Calculated properties

Formula & Symmetry & System & Method & Remark & Result \\
\hline
HfZr2N3 & Immm & C substituting for N (site 1 of 2), 6.67% C & DFT (PBEsol) & doubtful: the k-mesh, or the interpolation on it, may be too coarse & electronic DOS in a window of about ±0.4 eV centered on the Fermi energy 0.317 states/eV per atom \\
niobium molybdenum nitride NbMoN$_2$ & P3m1, No. 156 & selenium incorporated on the nitrogen sublattice (Se$_\text{N}$) (site 2 of 4), 6.25% Se doping & DFT (PBE) & - & electronic DOS in a window of about ±0.4 eV centered on the Fermi energy 0.355 states/eV per atom \\
MoNbSSe$_3$ & P3m1, No. 156 & - & r²SCAN+D3(BJ) & doubtful & electronic DOS in a window of about ±0.4 eV centered on the Fermi energy 0.392 states/eV per atom \\
WTaSi$_2$C$_4$ & P3m1, No. 156 & neutral copper interstitial defect (Cu$_\text{i}$), cell size N$_{atoms}$ = 32 & revPBE & - & electronic DOS in a window of about ±0.4 eV centered on the Fermi energy 0.324 states/eV per atom \\
NaTl-type LiCd & Fd-3m & Hg substituting for Cd, 3.12% Hg & DFT (PBEsol) & - & electronic DOS in a window of about ±0.4 eV centered on the Fermi energy 0.300 states/eV per atom \\
vanadium molybdenum nitride VMoN$_2$ & P$\bar{3}$m1, No. 164 & titanium incorporated on the molybdenum sublattice (Ti$_\text{Mo}$) (site 2 of 2), 1 in every 8 substituted & AM05 & - & electronic DOS in a window of about ±0.4 eV centered on the Fermi energy 0.442 states/eV per atom \\
zirconium titanium carbide ZrTiC$_2$ & R$\bar{3}$m, No. 166 & neutral antisite titanium on the zirconium sublattice (Ti$_\text{Zr}$), cell size N$_{atoms}$ = 28 & DFT (PBE) & - & electronic DOS in a window of about ±0.4 eV centered on the Fermi energy 0.167 states/eV per atom \\
intermetallic Nb$_3$V$_3$Ga$_2$ & R32, No. 155 & - & DFT (PBE) & - & electronic DOS in a window of about ±0.4 eV centered on the Fermi energy 1.399 states/eV per atom; spin polarization near E$_F$ -2.57 %; largest on-site spin moment 0.221 Bohr magnetons; excess enthalpy over a mechanical mixture of Pm$\bar{3}$n V$_3$Ga and Pm$\bar{3}$n Nb$_3$Ga 30.87 meV per atom \\
Ir3Ge7-type Mo$_3$Sb$_7$ & - & lead incorporated on the antimony sublattice (Pb$_\text{Sb}$) (7-fold site), 1 in every 28 substituted & DFT (PBE) & doubtful & electronic DOS in a window of about ±0.4 eV centered on the Fermi energy 0.753 states/eV per atom \\
Heusler Co$_2$MnSi & - & gallium incorporated on the cobalt sublattice (Ga$_\text{Co}$), 1 in every 16 substituted & DFT (PBEsol) & - & electronic DOS in a window of about ±0.4 eV centered on the Fermi energy 0.397 states/eV per atom; spin polarization near E$_F$ 43.40 %; total magnetization of the cell 40 Bohr magnetons; largest on-site spin moment 2.997 Bohr magnetons \\
titanium selenide TiSe$_2$ & - & sheet & DFT (PBE) & - & electronic DOS in a window of about ±0.4 eV centered on the Fermi energy 0.281 states/eV per atom \\
W$_2$SeTe$_3$ & Pm, No. 6 & neutral selenium vacancy (V$_\text{Se}$) (site 1 of 2), cell size N$_{atoms}$ = 24 & PBE+D3(BJ) & - & electronic DOS in a window of about ±0.4 eV centered on the Fermi energy 0.368 states/eV per atom \\
intermetallic Ba$_{10}$InAl$_{10}$Bi & Pmm2, No. 25 & - & DFT (PBE) & - & electronic DOS in a window of about ±0.4 eV centered on the Fermi energy 0.528 states/eV per atom \\
NbTaCN & P3m1, No. 156 & sulfur incorporated on the nitrogen sublattice (S$_\text{N}$), 1 in every 9 substituted & DFT (r2SCAN) & - & electronic DOS in a window of about ±0.4 eV centered on the Fermi energy 0.459 states/eV per atom \\
FeSc$_2$O$_3$S & P$\bar{6}$m2, No. 187 & phosphorus incorporated on the sulfur sublattice (P$_\text{S}$), 1 in every 4 substituted & DFT (PBEsol) & - & electronic DOS in a window of about ±0.4 eV centered on the Fermi energy 0.360 states/eV per atom; spin polarization near E$_F$ -58.50 %; total magnetization of the cell 15.29 Bohr magnetons; largest on-site spin moment 3.430 Bohr magnetons \\
molybdenum cobalt silicide MoCoSi & F$\bar{4}$3m, No. 216 & aluminum incorporated on the silicon sublattice (Al$_\text{Si}$), 12.5% Al doping & BLYP & doubtful: the average over energy may be far from the value at the Fermi level itself, and can even change the other way & electronic DOS in a window of about ±0.4 eV centered on the Fermi energy 0.992 states/eV per atom; spin polarization near E$_F$ 29.19 % \\
AuGaO2 & P63/mmc & - & DFT (PBE) & - & electronic DOS in a window of about ±0.4 eV centered on the Fermi energy 0.065 states/eV per atom \\
GaAl3N3P & P3m1 & neutral N vacancy (next to 1 Al and 3 Ga), 32-atom cell & DFT (r2SCAN) & - & electronic DOS in a window of about ±0.4 eV centered on the Fermi energy 0.103 states/eV per atom \\
Nb3In & Pm-3n & - & DFT (LDA) & - & electronic DOS in a window of about ±0.4 eV centered on the Fermi energy 1.348 states/eV per atom \\
hafnium tantalum niobium carbide HfTaNbC$_3$ & I4mm, No. 107 & tungsten incorporated on the niobium sublattice (W$_\text{Nb}$), 1 in every 5 substituted & MS2 & - & electronic DOS in a window of about ±0.4 eV centered on the Fermi energy 0.313 states/eV per atom \\
hafnium zirconium carbide HfZrC & Pmn2$_1$, No. 31 & titanium incorporated on the hafnium sublattice (Ti$_\text{Hf}$), 1 in every 8 substituted & DFT (PBE) & - & electronic DOS in a window of about ±0.4 eV centered on the Fermi energy 0.655 states/eV per atom \\
intermetallic Ir$_2$AgCu$_2$Al$_5$ & Cm, No. 8 & neutral copper vacancy (V$_\text{Cu}$) (10-fold site), cell size N$_{atoms}$ = 30 & DFT (r2SCAN) & - & electronic DOS in a window of about ±0.4 eV centered on the Fermi energy 0.351 states/eV per atom \\
L12 Pd3Pt & Pm-3m & - & DFT (PBE) & doubtful & electronic DOS in a window of about ±0.4 eV centered on the Fermi energy 1.602 states/eV per atom \\
Ta2WMoP4 & Amm2, orthorhombic & Te substituting for P (Te_P) (next to 1 Mo, 4 Ta and 1 W), 1 in 12 & DFT (PBE) & - & electronic DOS in a window of about ±0.4 eV centered on the Fermi energy 0.351 states/eV per atom \\
HfSiTe & P4/nmm, No. 129 & zirconium incorporated on the hafnium sublattice (Zr$_\text{Hf}$), 12.5% Zr doping & PBE+D3(BJ) & - & electronic DOS in a window of about ±0.4 eV centered on the Fermi energy 0.194 states/eV per atom \\
tantalum molybdenum nitride TaMoN$_2$ & P3m1, No. 156 & carbon incorporated on the nitrogen sublattice (C$_\text{N}$) (site 4 of 4), 25% C doping & DFT (PBE) & doubtful: the average over energy may be far from the value at the Fermi level itself, and can even change the other way & electronic DOS in a window of about ±0.4 eV centered on the Fermi energy 0.387 states/eV per atom \\
Al$_3$Ga$_3$N$_5$P & P3m1, No. 156 & zinc incorporated on the aluminum sublattice (Zn$_\text{Al}$) (site 2 of 3), 1 in every 9 substituted & DFT (r2SCAN) & - & electronic DOS in a window of about ±0.4 eV centered on the Fermi energy 0.033 states/eV per atom \\
intermetallic Ni$_4$FeRu$_3$ & R$\bar{3}$m, No. 166 & cobalt incorporated on the nickel sublattice (Co$_\text{Ni}$) (next to 6 Ni and 6 Ru), 25% Co doping & PW91 & - & electronic DOS in a window of about ±0.4 eV centered on the Fermi energy 1.321 states/eV per atom; spin polarization near E$_F$ -15.96 %; total magnetization of the cell 6.044 Bohr magnetons; largest on-site spin moment 2.797 Bohr magnetons \\
Al$_{12}$Ni$_2$Rh$_6$Ru$_3$Ir & Fmm2, No. 42 & - & optB86b-vdW & - & electronic DOS in a window of about ±0.4 eV centered on the Fermi energy 0.297 states/eV per atom \\
tantalum tungsten sulfide TaWS$_4$ & P1, No. 1 & - & revPBE & - & electronic DOS in a window of about ±0.4 eV centered on the Fermi energy 0.396 states/eV per atom \\
Pt$_6$SiGe$_2$ & P$\bar{6}$, No. 174 & - & DFT (PBEsol) & - & electronic DOS in a window of about ±0.4 eV centered on the Fermi energy 0.212 states/eV per atom \\
C15 HfW2 & Fd-3m & Ti substituting for Hf, 1 in 8 & DFT (PBE) & - & electronic DOS in a window of about ±0.4 eV centered on the Fermi energy 0.465 states/eV per atom \\